Relaxed structures from a DFT study of Co on Mo's site beside a vacancy of Se in free-standing monolayer 2H-MoSe2

They can include metastable forms and reference structures, such as a clean host or a free molecule. Learned potentials proposed many of the starting structures, and made any amorphous part.

A slab (CoMo35Se71, net moment 3 μB), relaxed in HSE06:
107
Lattice="19.6876 0 0 -9.8438 17.05 0 0 0 19" pbc="T T F"
Se 3.316 1.867 7.815
Se 6.576 1.897 7.849
Se 9.844 1.894 7.847
Se 13.112 1.898 7.849
Se 16.372 1.867 7.815
Se 8.206 4.738 7.85
Se 11.481 4.738 7.85
Se -1.661 4.775 7.797
Se 1.661 4.775 7.797
Se -3.289 7.606 7.84
Se 3.289 7.605 7.84
Se 6.565 7.581 7.849
Se 13.122 7.581 7.849
Se -4.915 10.417 7.847
Se -1.636 10.42 7.847
Se 1.636 10.42 7.847
Se 4.915 10.417 7.847
Se -6.54 13.234 7.835
Se 6.54 13.234 7.835
Se 0 13.26 7.849
Se -4.894 16.081 7.839
Se -1.635 16.102 7.849
Se 1.635 16.102 7.849
Se 4.894 16.081 7.839
Se 4.925 4.752 7.861
Se 14.763 4.752 7.861
Se 0 7.566 7.871
Se 9.844 7.577 7.851
Se 8.2 10.413 7.851
Se 11.488 10.413 7.851
Se 9.844 13.243 7.857
Se -3.271 13.254 7.85
Se 3.272 13.254 7.85
Se -8.189 16.085 7.889
Se 8.189 16.085 7.889
Mo 3.36 -0.001 9.499
Mo 9.844 0.002 9.501
Mo 16.327 0 9.499
Se 0 1.556 9.496
Mo 4.941 2.841 9.5
Mo 8.211 2.841 9.501
Mo 11.476 2.841 9.501
Mo 14.746 2.842 9.5
Mo 1.858 3.004 9.499
Mo 17.83 3.005 9.499
Mo 0 5.641 9.5
Mo -3.282 5.732 9.5
Mo 3.282 5.732 9.5
Mo 6.57 5.691 9.501
Mo 9.844 5.683 9.501
Mo 13.118 5.691 9.501
Mo -4.924 8.532 9.501
Mo -1.652 8.533 9.501
Mo 1.652 8.533 9.501
Mo 4.924 8.532 9.501
Mo 8.202 8.523 9.501
Mo 11.485 8.523 9.501
Mo -6.55 11.356 9.5
Mo -3.275 11.362 9.501
Mo 0 11.367 9.501
Mo 3.275 11.362 9.501
Mo 6.55 11.356 9.5
Mo 9.844 11.351 9.5
Mo -8.154 14.157 9.499
Mo -4.915 14.194 9.5
Mo -1.635 14.207 9.501
Mo 1.636 14.207 9.501
Mo 4.915 14.194 9.5
Mo 8.154 14.157 9.499
Co 9.843 16.363 9.497
Mo -3.273 17.046 9.5
Mo 3.273 17.046 9.5
Se 4.925 4.751 11.14
Se 14.763 4.751 11.14
Se 0 7.566 11.13
Se 9.844 13.244 11.142
Se -8.191 16.086 11.107
Se 8.19 16.086 11.107
Se 3.315 1.866 11.184
Se 6.576 1.897 11.152
Se 9.844 1.894 11.154
Se 13.112 1.897 11.152
Se 16.373 1.866 11.184
Se 8.206 4.737 11.151
Se 11.481 4.737 11.152
Se -1.661 4.774 11.203
Se 1.661 4.774 11.203
Se -3.289 7.605 11.162
Se 3.289 7.605 11.162
Se 6.566 7.581 11.153
Se 9.844 7.577 11.15
Se 13.122 7.581 11.153
Se -4.915 10.418 11.154
Se -1.636 10.421 11.155
Se 1.636 10.42 11.155
Se 4.915 10.418 11.154
Se 8.2 10.413 11.15
Se 11.488 10.413 11.15
Se -6.54 13.235 11.165
Se 6.54 13.234 11.165
Se -3.272 13.254 11.15
Se 0 13.26 11.153
Se 3.272 13.254 11.15
Se -4.894 16.082 11.161
Se -1.635 16.102 11.152
Se 1.635 16.102 11.152
Se 4.894 16.082 11.161

A slab (CoMo35Se71, net moment 1 μB), relaxed in HSE06:
107
Lattice="19.6876 0 0 -9.8438 17.05 0 0 0 19" pbc="T T F"
Se 3.242 1.913 7.846
Se 6.561 1.886 7.816
Se 9.852 1.887 7.802
Se 13.147 1.882 7.815
Se -1.601 4.677 7.819
Se 1.62 4.683 7.82
Se 4.921 4.728 7.81
Se 8.208 4.729 7.791
Se 11.495 4.726 7.791
Se 14.784 4.714 7.81
Se 0.001 7.541 7.814
Se -3.273 7.557 7.793
Se 3.274 7.557 7.793
Se 6.564 7.574 7.785
Se 9.848 7.577 7.786
Se 13.13 7.572 7.784
Se -4.924 10.422 7.795
Se -1.643 10.408 7.795
Se 1.633 10.405 7.795
Se 4.912 10.408 7.796
Se 8.205 10.427 7.796
Se 11.48 10.433 7.795
Se -6.568 13.291 7.808
Se -3.29 13.268 7.811
Se -0.006 13.257 7.804
Se 3.273 13.256 7.809
Se 6.537 13.252 7.809
Se -4.938 16.12 7.838
Se -1.645 16.103 7.811
Se 1.645 16.099 7.811
Se 4.933 16.101 7.844
Se 16.48 1.89 7.864
Se 9.836 13.305 7.859
Se 8.23 16.133 7.947
Se -8.298 16.243 7.996
Mo 6.572 5.687 9.441
Mo 9.852 5.68 9.436
Mo 13.132 5.682 9.44
Mo -1.643 8.513 9.447
Mo 1.642 8.512 9.448
Mo 4.919 8.51 9.439
Mo 8.204 8.524 9.436
Mo 11.491 8.526 9.435
Mo 14.767 8.516 9.436
Mo -6.564 11.374 9.448
Mo -3.28 11.36 9.446
Mo -0.005 11.355 9.447
Mo 3.269 11.352 9.448
Mo 16.372 0.001 9.535
Mo 3.343 0.055 9.536
Mo 4.936 2.848 9.474
Mo 8.212 2.841 9.45
Mo 11.495 2.837 9.45
Mo 14.775 2.832 9.476
Mo 0.006 5.643 9.472
Mo -3.262 5.671 9.452
Mo 3.273 5.678 9.454
Mo 6.551 11.351 9.452
Mo 9.841 11.363 9.457
Mo -8.159 14.213 9.503
Mo -4.928 14.209 9.474
Mo -1.641 14.206 9.457
Mo 1.633 14.2 9.457
Mo 4.907 14.184 9.477
Mo 8.12 14.169 9.511
Mo -3.273 17.046 9.476
Mo 0.002 17.045 9.457
Mo 3.276 17.042 9.474
Mo -1.643 2.876 9.556
Mo 1.69 2.875 9.551
Co 9.726 16.605 9.655
Se 0.023 1.708 10.895
Se 6.586 1.903 11.116
Se 9.852 1.896 11.101
Se 13.12 1.896 11.117
Se 8.214 4.742 11.091
Se 11.49 4.739 11.09
Se 14.766 4.741 11.1
Se 4.94 4.752 11.102
Se -3.285 7.574 11.094
Se 0 7.568 11.098
Se 3.284 7.574 11.098
Se 6.568 7.577 11.089
Se 9.85 7.576 11.082
Se 13.127 7.576 11.087
Se -4.922 10.409 11.089
Se -1.644 10.408 11.097
Se 1.632 10.404 11.099
Se 4.909 10.394 11.094
Se 8.201 10.405 11.097
Se 11.488 10.411 11.094
Se -6.539 13.237 11.136
Se -3.275 13.247 11.105
Se -0.007 13.246 11.103
Se 3.256 13.236 11.111
Se 6.505 13.199 11.147
Se 9.841 13.246 11.122
Se -1.628 16.096 11.115
Se 1.629 16.093 11.113
Se 4.881 16.075 11.147
Se 3.333 1.923 11.179
Se 16.391 1.896 11.175
Se -1.652 4.744 11.157
Se 1.666 4.745 11.156
Se 8.116 16.003 11.216
Se -8.191 16.078 11.16
Se -4.887 16.089 11.156

A slab (CoMo35Se71, net moment 3 μB), relaxed in HSE06:
107
Lattice="19.6876 0 0 -9.8438 17.05 0 0 0 19" pbc="T T F"
Se 3.349 1.906 7.817
Se 16.377 1.9 7.827
Se 1.649 4.818 7.804
Se 8.118 16.014 7.781
Se -8.176 16.076 7.845
Se 6.597 1.899 7.885
Se 9.854 1.898 7.901
Se 13.117 1.901 7.887
Se -1.654 4.749 7.864
Se 8.217 4.742 7.905
Se 11.49 4.742 7.91
Se 14.765 4.746 7.908
Se 4.938 4.758 7.892
Se -3.286 7.581 7.911
Se -0.01 7.584 7.91
Se 3.286 7.603 7.891
Se 6.569 7.583 7.903
Se 9.851 7.579 7.914
Se 13.128 7.58 7.916
Se -4.92 10.412 7.916
Se -1.645 10.417 7.91
Se 1.629 10.419 7.902
Se 4.909 10.409 7.9
Se 8.2 10.409 7.897
Se 11.49 10.414 7.906
Se -6.536 13.237 7.87
Se -3.272 13.25 7.902
Se 3.254 13.246 7.889
Se 6.506 13.208 7.85
Se 9.841 13.246 7.873
Se -0.007 13.254 7.903
Se -4.881 16.085 7.855
Se -1.627 16.099 7.895
Se 1.628 16.098 7.891
Se 4.879 16.082 7.855
Se 0.039 1.744 8.164
Co 9.733 16.604 9.334
Mo 1.777 2.971 9.444
Mo 3.354 0.022 9.49
Mo 6.573 0 9.535
Mo 9.848 0 9.549
Mo 16.369 0.008 9.469
Mo 4.947 2.843 9.521
Mo 14.768 2.831 9.533
Mo 17.996 2.865 9.463
Mo 0.007 5.664 9.535
Mo 3.276 5.707 9.527
Mo 6.573 5.691 9.55
Mo 6.552 11.359 9.543
Mo 9.839 11.366 9.539
Mo -8.164 14.204 9.5
Mo -4.923 14.209 9.535
Mo 1.633 14.208 9.547
Mo 4.908 14.19 9.523
Mo 8.124 14.176 9.483
Mo 3.274 17.047 9.531
Mo 8.216 2.843 9.551
Mo 11.492 2.842 9.553
Mo -3.268 5.685 9.556
Mo 9.85 5.684 9.562
Mo 13.127 5.686 9.563
Mo -4.922 8.522 9.569
Mo -1.649 8.526 9.562
Mo 1.642 8.529 9.551
Mo 4.923 8.526 9.553
Mo 8.204 8.528 9.557
Mo 11.489 8.529 9.565
Mo -6.563 11.375 9.556
Mo -3.281 11.365 9.562
Mo -0.005 11.364 9.559
Mo 3.27 11.363 9.551
Mo -1.64 14.21 9.552
Se 8.243 16.138 11.048
Se -8.298 16.231 11.017
Se 9.83 13.3 11.141
Se 3.259 1.897 11.157
Se 6.565 1.896 11.19
Se 9.852 1.893 11.203
Se 13.139 1.886 11.191
Se 16.453 1.885 11.16
Se -1.614 4.685 11.184
Se 1.643 4.728 11.197
Se 4.917 4.738 11.176
Se 8.205 4.736 11.206
Se 11.49 4.732 11.211
Se 14.778 4.721 11.194
Se -3.277 7.568 11.216
Se 0.001 7.56 11.191
Se 3.281 7.577 11.199
Se 6.564 7.579 11.206
Se 9.845 7.581 11.211
Se 13.125 7.577 11.219
Se -4.926 10.425 11.212
Se -1.642 10.419 11.214
Se 1.637 10.416 11.207
Se 4.916 10.419 11.2
Se 8.202 10.43 11.199
Se 11.477 10.435 11.204
Se -6.571 13.288 11.195
Se -3.287 13.269 11.199
Se -0.003 13.264 11.204
Se 3.276 13.262 11.193
Se 6.541 13.259 11.187
Se -4.922 16.105 11.183
Se -1.641 16.108 11.198
Se 1.646 16.104 11.196
Se 4.933 16.102 11.159

A slab (CoMo35Se71, net moment 1 μB), relaxed in HSE06:
107
Lattice="19.6876 0 0 -9.8438 17.05 0 0 0 19" pbc="T T F"
Se 3.307 1.881 7.819
Se 6.577 1.896 7.848
Se 9.845 1.893 7.848
Se 13.114 1.895 7.849
Se 16.376 1.862 7.819
Se 8.209 4.736 7.849
Se 11.484 4.736 7.849
Se -1.66 4.785 7.788
Se 1.662 4.761 7.809
Se -3.289 7.61 7.838
Se 3.289 7.601 7.839
Se 6.567 7.579 7.848
Se 13.124 7.58 7.849
Se -4.915 10.419 7.847
Se -1.636 10.42 7.846
Se 1.636 10.418 7.846
Se 4.916 10.414 7.847
Se -6.538 13.234 7.834
Se 6.541 13.231 7.835
Se -0.001 13.258 7.849
Se -4.9 16.087 7.842
Se -1.636 16.101 7.849
Se 1.634 16.099 7.848
Se 4.892 16.077 7.84
Se 4.927 4.75 7.862
Se 14.766 4.751 7.862
Se 0.002 7.561 7.873
Se 9.845 7.575 7.851
Se 8.201 10.411 7.85
Se 11.489 10.412 7.85
Se 9.845 13.241 7.858
Se -3.273 13.256 7.85
Se 3.271 13.251 7.85
Se -8.198 16.084 7.891
Se 8.188 16.084 7.889
Mo 3.346 0.007 9.5
Mo 6.571 -0.002 9.5
Mo 9.844 -0.001 9.5
Se -0.003 1.539 9.5
Mo 4.941 2.836 9.5
Mo 8.211 2.84 9.5
Mo 11.478 2.84 9.5
Mo 14.75 2.838 9.5
Mo 1.836 2.976 9.5
Mo 17.829 3.03 9.5
Mo 0.001 5.631 9.5
Mo -3.28 5.739 9.5
Mo 3.282 5.728 9.5
Mo 6.573 5.689 9.5
Mo 9.846 5.681 9.5
Mo 13.119 5.689 9.5
Mo -4.923 8.534 9.5
Mo -1.652 8.533 9.5
Mo 1.654 8.531 9.5
Mo 4.924 8.527 9.5
Mo 8.203 8.521 9.5
Mo 11.487 8.522 9.5
Mo 9.845 11.348 9.5
Mo -6.549 11.357 9.5
Mo -3.274 11.363 9.5
Mo 0 11.365 9.5
Mo 3.274 11.359 9.5
Mo 6.55 11.353 9.5
Mo -8.151 14.154 9.5
Mo -4.916 14.196 9.5
Mo -1.636 14.207 9.5
Mo 1.635 14.205 9.5
Mo 4.915 14.19 9.5
Mo 8.155 14.155 9.5
Co 9.842 16.355 9.5
Mo 3.272 17.043 9.5
Mo 6.485 17.042 9.5
Se 4.927 4.75 11.138
Se 14.766 4.751 11.138
Se 0.002 7.561 11.127
Se 9.845 7.575 11.15
Se 8.201 10.411 11.15
Se 11.489 10.412 11.15
Se 9.845 13.241 11.142
Se -8.198 16.084 11.109
Se 8.188 16.084 11.111
Se 3.306 1.881 11.182
Se 6.577 1.896 11.152
Se 9.845 1.893 11.153
Se 13.114 1.895 11.151
Se 16.376 1.861 11.181
Se 8.209 4.736 11.151
Se 11.484 4.736 11.151
Se -1.66 4.785 11.212
Se 1.662 4.761 11.192
Se -3.289 7.61 11.162
Se 3.289 7.601 11.162
Se 6.567 7.579 11.152
Se 13.124 7.58 11.152
Se -4.915 10.419 11.154
Se -1.636 10.42 11.154
Se 1.636 10.418 11.154
Se 4.916 10.414 11.153
Se -6.538 13.234 11.167
Se 6.541 13.232 11.165
Se -3.273 13.256 11.15
Se 0 13.258 11.152
Se 3.272 13.251 11.15
Se -4.901 16.087 11.159
Se -1.636 16.101 11.152
Se 1.634 16.099 11.152
Se 4.893 16.078 11.16

A slab (CoMo35Se71, charge -1, net moment 2 μB), relaxed in r2SCAN+rVV10:
107
Lattice="19.822 0 0 -9.911 17.1663 0 0 0 19" pbc="T T F"
Se 3.354 1.9 7.795
Se 6.628 1.906 7.846
Se 9.916 1.905 7.843
Se 13.209 1.906 7.845
Se 16.5 1.875 7.81
Se -1.663 4.798 7.795
Se 1.669 4.776 7.81
Se 8.265 4.77 7.843
Se 11.565 4.769 7.844
Se 6.609 7.634 7.844
Se 9.913 7.632 7.847
Se 13.214 7.634 7.845
Se -3.31 7.657 7.833
Se 3.305 7.651 7.83
Se -4.953 10.497 7.843
Se -1.65 10.492 7.84
Se 1.643 10.489 7.84
Se 4.943 10.484 7.842
Se 8.255 10.489 7.846
Se 11.565 10.494 7.847
Se -6.594 13.345 7.829
Se -0.004 13.348 7.843
Se 3.287 13.34 7.844
Se 6.572 13.317 7.827
Se -3.3 13.351 7.847
Se -4.937 16.204 7.835
Se -1.644 16.209 7.84
Se 1.646 16.207 7.842
Se 4.925 16.187 7.838
Se 4.957 4.786 7.858
Se 14.872 4.778 7.857
Se 0.001 7.613 7.864
Se 9.909 13.347 7.858
Se -8.286 16.243 7.915
Se 8.225 16.182 7.877
Mo 3.388 0.053 9.501
Se 0.003 1.518 9.503
Mo 4.978 2.858 9.5
Mo 8.273 2.863 9.5
Mo 11.562 2.859 9.501
Mo 14.859 2.851 9.501
Mo 1.872 2.958 9.499
Mo 17.97 3.006 9.501
Mo 0 5.677 9.499
Mo 6.619 5.731 9.5
Mo 9.914 5.722 9.501
Mo 13.212 5.727 9.501
Mo -3.298 5.772 9.5
Mo 3.295 5.773 9.499
Mo -4.955 8.594 9.501
Mo -1.662 8.591 9.5
Mo 1.662 8.59 9.5
Mo 4.95 8.585 9.5
Mo 8.258 8.585 9.501
Mo 11.566 8.586 9.501
Mo -6.6 11.449 9.502
Mo -3.298 11.443 9.501
Mo -0.003 11.443 9.501
Mo 3.291 11.437 9.501
Mo 6.588 11.43 9.502
Mo 9.908 11.436 9.502
Mo -8.209 14.283 9.502
Mo -4.956 14.298 9.501
Mo -1.647 14.306 9.501
Mo 1.643 14.301 9.502
Mo 4.94 14.281 9.502
Mo 8.185 14.254 9.502
Co 9.849 16.448 9.502
Mo -3.287 17.156 9.501
Mo 0.001 17.162 9.501
Mo 3.292 17.158 9.502
Mo 6.533 17.161 9.502
Se 4.956 4.786 11.141
Se 14.872 4.779 11.144
Se 0.002 7.612 11.136
Se 9.909 13.347 11.146
Se -8.285 16.244 11.089
Se 8.225 16.182 11.127
Se 3.354 1.901 11.204
Se 6.628 1.907 11.155
Se 9.916 1.905 11.159
Se 13.209 1.907 11.158
Se 16.501 1.876 11.193
Se -1.663 4.799 11.205
Se 1.669 4.776 11.188
Se 8.264 4.77 11.158
Se 11.565 4.769 11.158
Se 6.608 7.633 11.157
Se 9.912 7.631 11.155
Se 13.215 7.634 11.158
Se -3.309 7.657 11.167
Se 3.305 7.65 11.17
Se -4.953 10.497 11.159
Se -1.65 10.491 11.161
Se 1.642 10.488 11.161
Se 4.942 10.483 11.16
Se 8.254 10.488 11.158
Se 11.565 10.493 11.156
Se -6.594 13.345 11.175
Se -0.004 13.348 11.16
Se 3.287 13.34 11.16
Se 6.572 13.317 11.177
Se -3.3 13.35 11.155
Se -4.937 16.205 11.166
Se -1.645 16.209 11.162
Se 1.645 16.207 11.161
Se 4.925 16.187 11.166

A slab (CoMo35Se71, charge -1), relaxed in r2SCAN+rVV10:
107
Lattice="19.822 0 0 -9.911 17.1663 0 0 0 19" pbc="T T F"
Se 3.339 1.895 7.811
Se 6.62 1.903 7.839
Se 9.911 1.904 7.832
Se 13.202 1.903 7.84
Se 16.483 1.895 7.813
Se -1.659 4.755 7.801
Se 1.659 4.755 7.8
Se 4.965 4.783 7.83
Se 8.264 4.773 7.825
Se 11.558 4.772 7.826
Se 14.856 4.783 7.831
Se -3.305 7.645 7.814
Se 0 7.601 7.84
Se 3.304 7.645 7.813
Se 6.611 7.643 7.827
Se 9.911 7.643 7.834
Se 13.21 7.643 7.828
Se -4.949 10.493 7.835
Se -1.647 10.485 7.83
Se 1.647 10.485 7.83
Se 4.948 10.493 7.835
Se 8.26 10.509 7.848
Se 11.561 10.509 7.848
Se -6.59 13.347 7.843
Se -3.299 13.349 7.847
Se 0 13.345 7.836
Se 3.299 13.349 7.848
Se 6.589 13.347 7.844
Se -4.947 16.203 7.85
Se -1.647 16.206 7.835
Se 1.647 16.206 7.836
Se 9.91 13.379 7.903
Se 4.946 16.204 7.851
Se -8.297 16.255 8
Se 8.296 16.255 8.001
Mo 3.402 0.06 9.534
Mo 16.419 0.06 9.536
Mo 1.79 2.902 9.471
Mo 4.969 2.873 9.487
Mo 8.266 2.867 9.487
Mo 11.556 2.867 9.487
Mo 14.852 2.873 9.488
Mo 18.032 2.902 9.472
Mo 0 5.668 9.479
Mo 6.617 5.735 9.48
Mo 9.911 5.728 9.484
Mo 13.204 5.735 9.481
Mo -3.301 5.753 9.469
Mo 3.301 5.753 9.468
Mo -4.949 8.582 9.485
Mo -1.656 8.576 9.483
Mo 1.656 8.576 9.483
Mo 4.948 8.582 9.485
Mo 8.256 8.592 9.491
Mo 11.565 8.592 9.491
Mo -6.587 11.438 9.504
Mo -3.292 11.434 9.494
Mo 0 11.435 9.491
Mo 3.291 11.434 9.494
Mo 6.587 11.438 9.504
Mo 9.911 11.442 9.516
Mo -8.172 14.269 9.549
Mo -4.946 14.292 9.514
Mo -1.643 14.301 9.497
Mo 1.642 14.301 9.497
Mo 4.946 14.292 9.515
Mo -3.287 17.155 9.5
Mo 0 17.162 9.493
Mo 3.286 17.155 9.501
Mo 8.172 14.269 9.55
Co 9.91 16.371 9.659
Se 0 1.427 9.962
Se 6.619 1.917 11.143
Se 9.91 1.911 11.145
Se 13.202 1.917 11.145
Se -1.674 4.741 11.142
Se 1.674 4.741 11.142
Se 4.959 4.793 11.125
Se 8.261 4.776 11.14
Se 11.56 4.777 11.141
Se 14.863 4.794 11.127
Se -3.301 7.632 11.146
Se 0 7.595 11.124
Se 3.301 7.631 11.145
Se 6.606 7.634 11.141
Se 9.911 7.634 11.142
Se 13.215 7.634 11.142
Se -1.644 10.474 11.148
Se 1.643 10.474 11.148
Se 3.337 1.932 11.187
Se 16.485 1.932 11.189
Se -4.938 10.475 11.152
Se 4.938 10.475 11.152
Se 8.25 10.487 11.158
Se 11.571 10.487 11.158
Se -6.556 13.31 11.199
Se -3.284 13.338 11.156
Se 0 13.339 11.153
Se 3.283 13.338 11.157
Se 6.556 13.31 11.2
Se 9.911 13.341 11.176
Se -8.184 16.172 11.198
Se -4.913 16.204 11.182
Se -1.64 16.208 11.156
Se 1.638 16.208 11.157
Se 4.912 16.204 11.184
Se 8.184 16.172 11.199

A slab (CoMo35Se71, charge -1, net moment 2 μB), relaxed in r2SCAN+rVV10:
107
Lattice="19.822 0 0 -9.911 17.1663 0 0 0 19" pbc="T T F"
Se 3.327 1.932 7.826
Se 16.503 1.922 7.82
Se -1.651 4.804 7.812
Se -6.585 13.335 7.847
Se 6.569 13.312 7.844
Se 9.911 13.336 7.848
Se -8.246 16.196 7.817
Se -4.923 16.204 7.834
Se 4.923 16.197 7.846
Se 8.203 16.155 7.784
Se 6.616 1.918 7.882
Se 9.912 1.913 7.894
Se 13.208 1.914 7.88
Se 1.654 4.747 7.859
Se 4.955 4.78 7.899
Se 8.259 4.774 7.903
Se 11.563 4.772 7.901
Se 14.869 4.779 7.89
Se -3.306 7.644 7.884
Se 0.004 7.626 7.895
Se 3.299 7.619 7.897
Se 6.604 7.628 7.903
Se 9.911 7.629 7.904
Se 13.215 7.632 7.897
Se -4.952 10.49 7.89
Se -1.65 10.49 7.887
Se 1.647 10.483 7.891
Se 4.943 10.472 7.894
Se 8.253 10.481 7.888
Se 11.567 10.487 7.888
Se -3.294 13.346 7.879
Se -0.002 13.346 7.885
Se 3.285 13.336 7.878
Se -1.641 16.213 7.878
Se 1.643 16.211 7.88
Se -0.018 1.661 8.175
Co 9.854 16.703 9.298
Mo 3.361 0.048 9.464
Mo 9.912 -0.002 9.543
Mo 16.486 0.014 9.471
Mo 1.681 2.867 9.48
Mo 4.953 2.862 9.533
Mo 14.875 2.856 9.523
Mo -1.702 2.952 9.467
Mo -3.284 5.735 9.532
Mo -0.004 5.691 9.529
Mo -1.655 8.586 9.544
Mo -3.3 11.446 9.543
Mo -0.002 11.442 9.547
Mo 3.295 11.438 9.546
Mo 6.597 11.44 9.539
Mo 9.909 11.449 9.528
Mo -6.604 11.457 9.538
Mo -8.229 14.309 9.478
Mo -4.959 14.309 9.517
Mo -1.65 14.308 9.538
Mo 1.647 14.304 9.539
Mo 4.948 14.293 9.517
Mo 8.215 14.289 9.473
Mo -3.301 17.162 9.525
Mo 3.302 17.163 9.528
Mo 8.259 2.861 9.551
Mo 11.568 2.859 9.55
Mo 3.28 5.713 9.552
Mo 6.606 5.726 9.56
Mo 9.913 5.722 9.56
Mo 13.219 5.725 9.552
Mo -4.953 8.588 9.55
Mo 1.654 8.58 9.551
Mo 4.947 8.573 9.558
Mo 8.256 8.586 9.556
Mo 11.566 8.588 9.554
Se 8.334 16.292 11.023
Se -8.371 16.353 10.991
Se 9.908 13.397 11.141
Se 3.252 1.91 11.171
Se 6.597 1.898 11.193
Se 9.914 1.903 11.205
Se 13.236 1.901 11.192
Se 16.59 1.886 11.16
Se -1.628 4.744 11.204
Se 1.608 4.707 11.196
Se 4.942 4.76 11.2
Se 8.257 4.765 11.214
Se 11.572 4.765 11.211
Se 14.888 4.76 11.187
Se -3.298 7.627 11.202
Se -0.003 7.607 11.188
Se 3.29 7.613 11.213
Se 6.604 7.631 11.216
Se 9.913 7.636 11.212
Se 13.22 7.633 11.21
Se -4.958 10.503 11.201
Se -1.653 10.49 11.204
Se 1.647 10.488 11.207
Se 4.95 10.491 11.204
Se 8.261 10.508 11.198
Se 11.56 10.512 11.196
Se -6.622 13.388 11.18
Se -3.313 13.362 11.187
Se -0.003 13.354 11.199
Se 3.305 13.355 11.191
Se 6.609 13.368 11.179
Se -4.977 16.223 11.166
Se -1.659 16.215 11.194
Se 1.659 16.213 11.195
Se 4.975 16.211 11.162

A slab (CoMo35Se71, charge -1, net moment 4 μB), relaxed in r2SCAN+rVV10:
107
Lattice="19.822 0 0 -9.911 17.1663 0 0 0 19" pbc="T T F"
Se 3.28 1.875 7.837
Se 6.602 1.906 7.846
Se 9.91 1.906 7.846
Se 13.218 1.906 7.846
Se 16.539 1.875 7.837
Se -1.662 4.848 7.78
Se 1.661 4.848 7.78
Se 8.256 4.762 7.849
Se 11.565 4.762 7.849
Se 6.605 7.626 7.846
Se 9.91 7.619 7.849
Se 13.215 7.626 7.846
Se -3.312 7.67 7.834
Se 3.311 7.67 7.834
Se -4.95 10.492 7.842
Se -1.648 10.506 7.841
Se 1.647 10.506 7.841
Se 4.948 10.492 7.842
Se 8.254 10.476 7.848
Se 11.567 10.476 7.848
Se -6.589 13.323 7.835
Se -3.294 13.347 7.845
Se 3.292 13.347 7.845
Se 6.587 13.323 7.834
Se 9.91 13.316 7.844
Se -0.001 13.358 7.844
Se -4.927 16.184 7.826
Se -1.649 16.214 7.847
Se 1.647 16.214 7.847
Se 4.926 16.184 7.826
Se 4.944 4.775 7.859
Se 14.877 4.774 7.859
Se -0.001 7.652 7.861
Se -8.257 16.186 7.885
Se 8.255 16.185 7.884
Mo 9.91 0.001 9.504
Se -0.001 1.571 9.497
Mo 4.954 2.85 9.502
Mo 14.867 2.849 9.502
Mo 8.257 2.854 9.504
Mo 11.563 2.854 9.504
Mo 1.817 3.086 9.499
Mo 18.002 3.086 9.499
Mo -0.001 5.725 9.5
Mo 6.605 5.722 9.503
Mo 9.91 5.713 9.504
Mo 13.216 5.722 9.503
Mo -3.296 5.788 9.501
Mo 3.295 5.788 9.501
Mo -4.957 8.595 9.503
Mo -1.664 8.611 9.502
Mo 1.663 8.611 9.502
Mo 4.956 8.595 9.503
Mo 8.256 8.572 9.504
Mo 11.565 8.572 9.504
Mo -6.595 11.43 9.503
Mo -3.298 11.445 9.503
Mo 3.296 11.445 9.503
Mo 6.594 11.429 9.503
Mo 9.91 11.419 9.503
Mo -0.001 11.455 9.503
Mo 8.224 14.242 9.501
Mo 11.596 14.242 9.501
Mo -4.944 14.29 9.502
Mo -1.648 14.306 9.504
Mo 1.646 14.306 9.504
Mo 4.942 14.289 9.502
Co 9.909 16.465 9.499
Mo -6.54 17.111 9.5
Mo 6.539 17.111 9.5
Mo -3.303 17.16 9.503
Mo 3.301 17.16 9.503
Se 4.942 4.774 11.145
Se 14.879 4.774 11.145
Se -0.001 7.65 11.142
Se -8.258 16.188 11.114
Se 8.256 16.187 11.115
Se 3.278 1.875 11.163
Se 6.6 1.906 11.16
Se 9.91 1.906 11.162
Se 13.22 1.906 11.16
Se 16.542 1.874 11.164
Se -1.661 4.846 11.22
Se 1.66 4.846 11.22
Se 8.255 4.762 11.159
Se 11.566 4.762 11.159
Se 6.605 7.626 11.161
Se 9.91 7.62 11.159
Se 13.216 7.626 11.161
Se -3.311 7.669 11.17
Se 3.31 7.669 11.17
Se -4.95 10.492 11.164
Se -1.648 10.505 11.165
Se 1.647 10.505 11.165
Se 4.949 10.492 11.164
Se 8.254 10.477 11.159
Se 11.567 10.477 11.159
Se -6.59 13.324 11.169
Se -3.295 13.347 11.161
Se 3.293 13.347 11.162
Se 6.589 13.324 11.169
Se 9.91 13.318 11.158
Se -0.001 13.358 11.163
Se -4.929 16.184 11.178
Se -1.65 16.214 11.16
Se 1.648 16.214 11.161
Se 4.928 16.184 11.177
